Calculated properties

interstitial H in amorphous InGaZnO4 (cooled at 270 K/ps), charge -1, as a hydroxyl whose O is bonded to Zn at 2.03 Å, Zn at 2.05 Å, In at 2.21 Å, with the next O 2.58 Å from H; DFT (r2SCAN) (remark: a learned potential made the glass; this method's wavenumbers just missed their lab check); harmonic ν(O-H) 3710 1/cm; O-H bond length 0.968 Å; Bader charge of the hydrogen atom 0.57 e
H_i defect in amorphous In-Zn oxide, cation ratio In:Zn = 2:1, charge +1, as a hydroxyl whose O is bonded to Zn at 2.04 Å, In at 2.21 Å, In at 2.27 Å, with the next O 2.05 Å from H; DFT (r2SCAN) (remark: a learned potential made the glass; this method's wavenumbers just missed their lab check); harmonic ν(O-H) 3448 1/cm; O-H bond length 0.981 Å; Bader charge of the hydrogen atom 0.60 e
interstitial H in amorphous In-Ga-Zn oxide (In:Ga:Zn = 1:3:2), charge -1, as a hydroxyl whose O is bonded to Ga at 2.02 Å, Zn at 2.03 Å, Ga at 2.12 Å, with the next O 1.61 Å from H; DFT (r2SCAN) (remark: a learned potential made the glass; this method's wavenumbers just missed their lab check); harmonic ν(O-H) 3036 1/cm; O-H bond length 0.997 Å; Bader charge of the hydrogen atom 0.63 e
H_i in amorphous Ga₂O₃, charge +1, as a hydroxyl whose O is bonded to Ga at 1.90 Å, Ga at 2.15 Å, with the next O 2.32 Å from H; DFT (r2SCAN) (remark: a learned potential made the glass; this method's wavenumbers just missed their lab check); harmonic ν(O-H) 3694 1/cm; O-H bond length 0.970 Å; Bader charge of the hydrogen atom 0.60 e